DFT results

When F diffusion along the coincidence interface of Ru(0001) with Si-terminated 3C-SiC(111) (matched at 4:3 surface cells, rotated by 30°, SiC strained by 1.4% and 1.4%) is calculated with PBEsol (remark: the same calculation in r2SCAN missed its lab check; an idealized interface), the relative energy of substitutional F, referenced to the most stable F state there is 0.00 eV and the energy of the F interstitial relative to the lowest-energy F configuration there is 0.89 eV.

When F diffusion along the coincidence interface of Rh(111) with TiN(001) (matched at 16:11 surface cells, rotated by 4.3°, TiN strained by 2.4% and -0.8%) is calculated with PBEsol (remark: the same calculation in r2SCAN missed its lab check; an idealized interface), the relative energy of substitutional F, referenced to the most stable F state there is 0.00 eV, the ΔE(F_Rh–V_Rh) vs. the lowest-energy F configuration there is 0.41 eV and the energy of the F interstitial relative to the lowest-energy F configuration there is 1.44 eV.

When F diffusion along the coincidence interface of W(001) with TiN(001) (matched at 8:9 surface cells, rotated by 45°, TiN strained by -0.2% and -0.2%) is calculated with PBEsol (remark: the same calculation in r2SCAN missed its lab check; an idealized interface), the relative energy of substitutional F, referenced to the most stable F state there is 0.15 eV, the ΔE(F_W–V_W) vs. the lowest-energy F configuration there is 0.92 eV and the energy of the F interstitial relative to the lowest-energy F configuration there is 0.00 eV.